Relaxed structures from a DFT study of interstitial C in Zn2SnO4 (P4122)

They can include metastable forms and reference structures, such as a clean host or a free molecule. Learned potentials proposed many of the starting structures, and made any amorphous part.

A periodic cell (CO64Sn16Zn32), relaxed in DD-RSH-CAM with forces of up to 0.10 eV/Å left:
113
Lattice="6.133 6.133 -8.6148 6.133 -6.133 -8.6148 -6.133 6.133 -8.6148" pbc="T T T"
O 6.086 4.517 -23.532
Zn 4.86 6.238 -23.446
O 4.508 3.198 -21.664
O 7.724 3.204 -21.451
Zn 6.141 4.679 -21.5
O 4.553 6.032 -21.511
O 2.92 4.541 -19.516
O 6.21 1.589 -19.36
Sn 7.582 3.064 -19.411
O 6.224 4.547 -19.434
O 2.937 1.617 -19.31
O 9.021 1.612 -19.35
O 2.925 7.722 -19.295
Zn 4.571 4.605 -18.33
O 1.649 2.984 -17.359
O 1.583 9.085 -17.367
O 1.657 0.138 -17.299
O 7.635 0.086 -17.309
Zn 6.13 1.398 -17.252
Sn 3.127 1.469 -17.272
Sn 9.159 1.462 -17.253
O 7.745 2.941 -17.348
O 1.563 6.244 -17.305
O 4.578 0.089 -17.203
O 4.532 6.235 -17.201
Sn 3.048 7.602 -17.242
Zn 0.157 1.64 -17.127
O 4.575 2.945 -17.149
O 11.503 -0.189 -16.822
Zn 1.535 4.628 -16.168
O 3.23 1.601 -15.213
O 9.393 1.578 -15.167
O 3.19 7.734 -15.2
Zn 4.746 -0.003 -15.105
O 6.057 1.586 -15.137
O -0.046 1.678 -15.06
Sn -1.467 3.113 -15.074
Sn 4.696 3.066 -15.094
Zn 4.722 6.143 -15.099
Zn -1.412 6.162 -15.091
O -0.106 7.724 -15.149
Sn -1.45 9.223 -15.107
O 3.199 -1.589 -14.994
O 9.358 -1.559 -15.008
O 3.201 4.541 -15.025
O -0.106 4.594 -15.049
O 6.037 4.564 -15.044
Zn 7.701 1.544 -14.021
Zn 1.61 1.551 -13.992
Zn 1.528 7.699 -14.024
O 4.508 3.2 -13.054
O 4.538 -2.935 -13.047
Sn 9.188 -1.459 -12.952
O 4.553 -0.1 -13.003
O -1.611 3.228 -13.03
Sn 3.015 4.683 -13.002
Zn 6.122 4.751 -12.959
O 4.521 6.035 -12.997
O -1.602 6.059 -12.997
Sn 3.063 -1.457 -12.947
Zn 6.128 -1.401 -12.949
O 1.586 -0.09 -12.879
O 7.712 -0.096 -12.9
O 1.547 3.193 -12.878
O 7.747 3.192 -12.856
Zn -0.027 4.753 -12.942
O 1.545 6.052 -12.924
O 7.712 -2.931 -12.849
Zn 4.577 1.525 -11.892
Zn -1.554 7.69 -11.876
Zn 4.565 7.672 -11.86
Zn -1.565 1.581 -11.841
O 2.828 4.487 -10.999
O 2.932 -1.591 -10.893
O -3.216 4.546 -10.888
O 0.054 4.543 -10.854
O 6.236 4.505 -10.916
Sn 7.585 -3.07 -10.808
O 6.224 -1.585 -10.842
Zn 1.403 -0.01 -10.789
Zn 7.525 -0.008 -10.791
O 6.214 1.575 -10.758
Sn 1.401 3.044 -10.824
Sn 7.596 3.047 -10.81
Zn 1.373 6.126 -10.797
O 6.208 -4.546 -10.688
O 0.071 1.556 -10.737
O 2.926 1.598 -10.693
Zn 4.513 4.252 -10
Zn 4.587 -1.554 -9.712
Zn -1.561 4.59 -9.711
C 4.376 5.926 -8.934
O 1.588 2.928 -8.763
O 1.558 0.087 -8.686
O 4.53 0.069 -8.584
Zn -0.015 1.402 -8.633
Sn 3.048 1.433 -8.636
Zn 6.111 1.388 -8.643
O 4.596 -3.199 -8.503
O -1.601 2.934 -8.531
O 4.554 2.854 -8.549
Zn 1.539 -1.536 -7.553
Zn -4.624 4.625 -7.562
Zn 1.536 4.585 -7.583
O 3.188 1.615 -6.591
O -0.103 1.581 -6.534
Sn -1.46 3.072 -6.481
O 3.179 -1.577 -6.368
O -0.09 4.546 -6.433
Zn 1.54 1.548 -5.412
Sn 3.045 -1.425 -4.315
O 1.558 -0.072 -4.264
Zn 1.356 -0.009 -2.124

A periodic cell (CO64Sn16Zn32, charge +3, net moment 1 μB), relaxed in DD-RSH-CAM with forces of up to 0.23 eV/Å left:
113
Lattice="6.133 6.133 -8.6148 6.133 -6.133 -8.6148 -6.133 6.133 -8.6148" pbc="T T T"
Zn 4.738 6.121 -23.693
O 4.49 3.172 -21.622
O 4.542 6.022 -21.59
Zn 6.139 4.745 -21.529
O 7.719 3.191 -21.445
O 2.879 4.598 -19.49
Sn 7.539 3.034 -19.397
O 6.203 4.545 -19.433
O 2.925 1.602 -19.271
O 6.208 1.553 -19.327
O 9.073 1.614 -19.273
Sn 1.508 3.081 -19.318
O 2.924 7.74 -19.283
Zn 4.578 4.56 -18.302
O 1.57 0.081 -17.29
O 7.693 0.088 -17.295
O 1.625 2.879 -17.295
O 7.747 2.944 -17.343
O 1.274 6.053 -17.343
Sn 3.131 7.685 -17.273
O 1.615 9.07 -17.35
O 4.56 0.08 -17.183
O 10.676 0.07 -17.166
Zn -0.006 1.369 -17.208
Sn 3.082 1.414 -17.215
Zn 6.125 1.399 -17.231
Sn 9.176 1.416 -17.22
O 4.478 6.229 -17.207
Zn 0.011 7.852 -17.232
O 4.533 2.925 -17.124
Zn 7.681 4.562 -16.127
Zn 1.535 4.316 -15.944
O 3.21 1.578 -15.167
O 9.324 1.568 -15.167
O -0.09 7.709 -15.16
O 3.171 7.721 -15.243
Zn 4.71 0.01 -15.095
O -0.09 1.566 -15.108
O 6.036 1.574 -15.133
Sn 4.689 3.06 -15.075
Zn 4.702 6.125 -15.085
O 3.201 -1.599 -14.981
Sn -1.471 3.03 -15.027
O 3.204 4.529 -14.958
O 6.029 4.569 -15.047
Zn -1.318 6.122 -14.97
Sn -1.456 9.185 -15.032
O -0.104 10.666 -15.018
O -0.1 4.505 -14.918
Zn 1.556 1.526 -13.988
Zn 7.671 1.594 -14.045
Zn 1.549 7.665 -13.987
Zn 6.163 -1.38 -13.129
O 4.562 -2.919 -13.034
O -1.631 3.181 -12.995
O 4.555 3.206 -13.024
O 4.549 6.057 -12.986
Sn 3.066 -1.46 -12.944
Sn 9.196 -1.464 -12.933
O 1.59 -0.1 -12.866
O 4.592 -0.131 -12.936
O 7.697 -0.094 -12.945
Zn -0.002 4.718 -12.873
Sn 3.077 4.68 -12.906
Zn 6.126 4.761 -12.95
O -1.575 6.045 -12.945
O 1.586 6.034 -12.871
O 1.616 3.179 -12.816
O 7.717 3.233 -12.842
O 7.621 -2.859 -12.75
Zn -1.507 1.533 -11.869
Zn 4.597 1.549 -11.857
Zn 4.575 7.678 -11.854
Zn -1.555 7.661 -11.815
Zn 7.654 0.183 -11.008
O 2.865 -1.601 -10.902
O 2.924 4.53 -10.864
O -3.204 4.559 -10.88
Zn 1.394 -0.018 -10.775
Sn 1.439 3.063 -10.793
Sn 7.582 3.145 -10.807
O 0.092 4.543 -10.827
O 6.212 4.602 -10.819
Zn 1.396 6.126 -10.774
O 6.209 -4.443 -10.7
O 0.103 1.553 -10.7
O 6.256 1.627 -10.723
O 2.962 1.591 -10.617
O 6.279 -1.378 -10.258
Zn 4.257 -1.826 -9.672
Zn -1.534 4.616 -9.715
Zn 4.567 4.631 -9.724
C 6.301 -0.789 -9.027
O 5.115 -0.23 -8.704
O 1.671 0.078 -8.66
O 1.54 2.962 -8.726
Zn -0.008 1.369 -8.625
Sn 2.971 1.575 -8.595
O 4.526 -3.273 -8.464
O 4.521 2.909 -8.504
O -1.565 2.958 -8.53
Zn 1.536 4.619 -7.562
Zn -4.589 4.631 -7.508
O 3.249 1.514 -6.599
O -0.098 1.574 -6.541
Sn -1.458 3.065 -6.475
O -0.111 4.554 -6.483
O 3.237 -1.572 -6.37
O 3.172 4.474 -6.353
Zn 1.498 1.537 -5.37
Sn 3.066 -1.429 -4.314
O 1.576 -0.063 -4.253
Zn 1.378 0.045 -2.162

A periodic cell (CO64Sn16Zn32, charge +1, net moment 1 μB), relaxed in DD-RSH-CAM with forces of up to 0.20 eV/Å left:
113
Lattice="6.133 6.133 -8.6148 6.133 -6.133 -8.6148 -6.133 6.133 -8.6148" pbc="T T T"
O 6.054 4.581 -23.605
Zn 4.867 6.258 -23.43
O 4.542 3.218 -21.644
Sn 3.069 4.685 -21.537
Zn 6.146 4.692 -21.505
O 4.567 6.052 -21.506
O 7.723 3.203 -21.425
O 2.935 4.543 -19.49
Sn 7.575 3.084 -19.382
O 6.219 4.561 -19.427
O 2.932 1.605 -19.268
O 6.23 1.593 -19.312
O 2.954 7.705 -19.273
O 9.06 1.63 -19.232
Zn 4.581 4.599 -18.297
O 1.607 9.08 -17.356
O 1.651 2.997 -17.326
O 7.693 3.013 -17.312
O 1.579 6.239 -17.285
O 4.558 0.084 -17.173
O 7.72 0.129 -17.245
O 1.553 0.156 -17.246
Zn 6.108 1.398 -17.228
Sn 3.098 1.457 -17.231
Sn 9.108 1.595 -17.168
O 4.549 6.229 -17.171
Zn 0 7.494 -17.216
Sn 3.068 7.596 -17.216
Zn 0.159 1.681 -17.101
O 4.558 2.935 -17.117
C 10.717 0.092 -16.992
Zn 1.561 4.638 -16.128
O 3.221 1.597 -15.179
O 3.202 7.726 -15.172
Zn 4.752 -0.011 -15.084
O 6.054 1.583 -15.116
O 9.359 1.65 -15.135
O -0.041 1.684 -15.06
Sn 4.692 3.065 -15.066
Zn 4.729 6.146 -15.068
O -0.081 7.74 -15.112
Sn -1.442 9.227 -15.091
O 3.204 -1.602 -14.976
O 9.365 -1.558 -14.981
Sn -1.448 3.143 -15.023
O 3.213 4.546 -14.973
O -0.075 4.605 -15.005
O 6.038 4.563 -15.004
Zn -1.384 6.175 -15.045
Zn 1.615 1.569 -13.953
Zn 7.688 1.552 -13.981
Zn 1.551 7.689 -13.991
O 4.541 -2.946 -13.019
O 4.566 -0.126 -12.998
O -1.568 3.246 -12.985
O 4.523 3.186 -13.011
Zn 6.165 4.762 -12.964
O 4.551 6.047 -12.957
Sn 3.068 -1.467 -12.93
Zn 6.147 -1.419 -12.932
O 1.592 -0.09 -12.863
O 7.717 -0.092 -12.869
Sn -3.054 4.728 -12.892
Sn 3.055 4.694 -12.943
Zn 0.008 4.769 -12.885
O -1.563 6.075 -12.949
O 7.727 -2.929 -12.821
O 1.584 3.215 -12.815
O 7.802 3.193 -12.841
O 1.589 6.065 -12.844
Zn 4.597 1.467 -11.91
Zn -1.53 1.585 -11.81
Zn -1.542 7.706 -11.833
Zn 4.585 7.677 -11.818
O 6.281 4.473 -10.957
O 2.932 -1.587 -10.874
O 2.94 4.494 -10.908
O -3.185 4.557 -10.851
Sn 7.6 -3.062 -10.78
O 6.232 -1.581 -10.818
Zn 1.397 -0.002 -10.775
Zn 7.532 -0.006 -10.766
Sn 7.657 3.037 -10.804
Sn 1.449 3.065 -10.764
O 0.119 4.574 -10.786
O 0.109 1.578 -10.709
O 2.984 1.629 -10.655
O 6.208 1.609 -10.734
Zn 1.421 6.153 -10.74
O 6.21 -4.536 -10.631
Zn 4.621 3.798 -10.222
Zn 4.593 -1.541 -9.704
Zn -1.532 4.584 -9.682
O 4.968 5.287 -8.928
O 1.559 0.086 -8.671
O 1.618 2.927 -8.716
Zn -0.006 1.408 -8.607
Sn 3.057 1.401 -8.591
O 4.575 -3.19 -8.47
O 4.545 0.043 -8.544
O 4.571 2.789 -8.528
O -1.582 2.93 -8.508
Zn 1.539 -1.496 -7.494
Zn -4.59 4.6 -7.546
Zn 1.558 4.582 -7.539
O 3.207 1.611 -6.552
O -0.086 1.576 -6.506
Sn -1.445 3.063 -6.456
O -0.08 4.545 -6.416
O 3.204 -1.545 -6.331
Zn 1.554 1.557 -5.384
O 1.587 -0.057 -4.231
Zn 1.348 -0.008 -2.108

A periodic cell (CO64Sn16Zn32, charge +1, atomic moments summing to 0.8 μB), relaxed in r2SCAN:
113
Lattice="6.133 6.133 -8.6148 6.133 -6.133 -8.6148 -6.133 6.133 -8.6148" pbc="T T T"
O 6.084 4.605 -23.596
Zn 4.863 6.263 -23.451
O 4.554 3.223 -21.63
Sn 3.069 4.703 -21.538
Zn 6.145 4.715 -21.502
O 4.578 6.085 -21.513
O 7.708 3.203 -21.44
O 2.929 4.553 -19.471
Sn 7.561 3.08 -19.374
O 6.188 4.57 -19.426
O 2.928 1.584 -19.292
O 6.198 1.576 -19.308
O 9.063 1.604 -19.263
O 2.949 7.684 -19.292
Zn 4.567 4.592 -18.299
O 7.716 0.077 -17.255
O 1.623 2.983 -17.305
O 7.696 2.982 -17.289
O 1.563 6.208 -17.29
O 1.585 9.085 -17.336
O 1.538 0.129 -17.248
O 4.573 0.051 -17.168
Sn 3.099 1.44 -17.234
Zn 6.124 1.366 -17.227
Sn 9.141 1.539 -17.177
O 4.554 6.199 -17.166
Sn 3.062 7.583 -17.214
Zn 0.129 1.642 -17.104
O 4.574 2.932 -17.142
C 10.816 0.118 -16.966
Zn 1.563 4.625 -16.13
O 3.224 1.578 -15.16
O 3.202 7.715 -15.151
Zn 4.77 -0.01 -15.08
O 6.087 1.567 -15.127
O 9.374 1.623 -15.108
Sn 4.71 3.065 -15.071
Zn 4.742 6.149 -15.072
O -0.05 7.739 -15.125
Sn -1.425 9.236 -15.097
O 3.206 -1.584 -14.993
O 9.376 -1.522 -15.008
O -0.008 1.682 -15.047
Sn -1.433 3.149 -15.022
O -0.045 4.626 -14.995
O 3.215 4.56 -15
O 6.068 4.576 -15.009
Zn -1.363 6.186 -15.041
Zn 7.697 1.555 -13.99
Zn 1.556 7.704 -13.994
Zn 1.63 1.576 -13.944
O 4.558 -2.941 -12.999
O 4.576 -0.089 -12.995
O 4.534 3.192 -12.999
O -1.558 3.255 -12.961
Zn 6.167 4.778 -12.975
O -1.552 6.11 -12.954
O 4.566 6.078 -12.966
Sn 3.067 -1.449 -12.924
Zn 6.143 -1.396 -12.927
O 1.577 -0.061 -12.856
O 7.703 -0.062 -12.865
O 7.786 3.197 -12.866
Sn 3.053 4.715 -12.949
Sn -3.058 4.753 -12.89
Zn 0.007 4.793 -12.883
O 7.713 -2.927 -12.844
O 1.568 3.222 -12.831
O 1.575 6.101 -12.842
Zn 4.587 1.498 -11.895
Zn -1.548 1.602 -11.817
Zn -1.554 7.724 -11.835
Zn 4.574 7.686 -11.825
O 6.251 4.489 -10.972
O 2.929 4.524 -10.884
Sn 7.578 -3.072 -10.781
O 2.93 -1.574 -10.849
O 6.2 -1.575 -10.824
Zn 1.376 -0.002 -10.775
Zn 7.514 -0.014 -10.764
Sn 7.64 3.035 -10.808
Sn 1.425 3.063 -10.761
O -3.194 4.578 -10.827
O 0.085 4.589 -10.791
O 0.07 1.563 -10.706
O 2.965 1.604 -10.674
O 6.19 1.586 -10.731
Zn 1.403 6.152 -10.746
O 6.17 -4.559 -10.622
Zn 4.601 3.819 -10.217
Zn 4.582 -1.553 -9.704
Zn -1.541 4.572 -9.683
O 5.04 5.259 -8.897
O 1.538 0.043 -8.675
O 1.599 2.919 -8.692
Zn 6.13 1.346 -8.61
Zn -0.011 1.38 -8.611
Sn 3.049 1.374 -8.589
O 4.591 -3.178 -8.485
O 4.559 0.014 -8.537
O 4.572 2.783 -8.548
O -1.57 2.927 -8.529
Zn 1.557 -1.526 -7.496
Zn -4.578 4.596 -7.544
Zn 1.567 4.565 -7.535
O -0.057 1.562 -6.515
O 3.21 1.603 -6.53
Sn -1.427 3.065 -6.457
O -0.048 4.56 -6.407
O 3.204 -1.526 -6.349
Zn 1.56 1.564 -5.391
O 1.569 -0.019 -4.221
Zn 1.328 -0.011 -2.103
